{"compound": "Ti", "space_group": "P63/mmc", "system": "vacancy-trapped boron, nearest neighbors of B: 12 Ti", "method": "RPBE on rescaled r²SCAN geometries", "remark": "not checked against measurements", "E_b of interstitial B to the vacancy (no ZPE, E_b > 0 for attraction) [eV]": 0.80, "trapping energy of interstitial boron at the vacancy (positive if trapping is favourable, including r2SCAN zero-point energy) [eV]": 0.87}
{"compound": "CuAl2", "space_group": "I4/mcm", "system": "B trapped at a vacancy of Al, B next to 4 Al and 4 Cu", "method": "DFT-r2SCAN", "remark": "not checked against measurements", "E_b of interstitial B to the vacancy (no ZPE, E_b > 0 for attraction) [eV]": 0.55, "E_b of interstitial B to the vacancy (with ZPE, E_b > 0 for attraction) [eV]": 0.57}
{"compound": "TiSi", "space_group": "Pnma", "system": "B trapped at a vacancy of Ti, B next to 3 Si and 6 Ti, host Si displaced off the lattice sites", "method": "DFT-r2SCAN", "remark": "not checked against measurements", "E_b of interstitial B to the vacancy (no ZPE, E_b > 0 for attraction) [eV]": 1.12, "E_b of interstitial B to the vacancy (with ZPE, E_b > 0 for attraction) [eV]": 1.14}
{"compound": "RuAl", "space_group": "Pm-3m", "system": "B trapped at a vacancy of Ru, B next to 7 Ru and 1 Al, one Al atom moved from its own site to a site of Ru", "method": "PBEsol on rescaled r²SCAN geometries", "remark": "not checked against measurements", "E_b of interstitial B to the vacancy (no ZPE, E_b > 0 for attraction) [eV]": 0.91, "trapping energy of interstitial boron at the vacancy (positive if trapping is favourable, including r2SCAN zero-point energy) [eV]": 0.99}